First-principles data

cubic diamond (C), (H_i + H_i) complex, defect charge 0, point group C3v / HSE06 at r2SCAN's lattice / 2nd shortest H–C bond length at the defect 1.019 Å / smallest bond length r(H–C) at the defect centre 1.013 Å
3C-CSi, H_i center, 3C host, defect with charge +1 and Cs point-group symmetry / HSE06 at r2SCAN's lattice / length of the defect's H-C bond 1.116 Å